vdW-DF-cx gives O substituting for C in Si2CGe (space group Pmm2) (1 in 8) (remark: doubtful: it includes the strain energy of another functional's geometry) a substitution energy of -3.40 eV.